With HSE06, we obtain for K substituting for Rb in Cs3RbHg2Sn2 in Pm (1 in 4) a substitution energy E_sub of 0.02 eV.
With r2SCAN+SOC, we obtain for the (110) surface plane of Mg3HfAu4 in P4/mmm, tetragonal (film 11.4 angstroms in thickness) a WF of 4.09 eV.
With PBEsol+DMFT, we obtain for Y2MnPt3Si4 in P-4m2, tetragonal a largest long-lived d-shell local moment in the paramagnetic state of 1.198 μ_B and a maximum short-time (τ = 0) d-shell moment of 2.261 μ_B.
With WC, we obtain for NaSr2Pb2B3N6 in Fmmm, orthorhombic (remark: doubtful) a hole conductivity effective mass (directional harmonic mean) of 0.551 mₑ.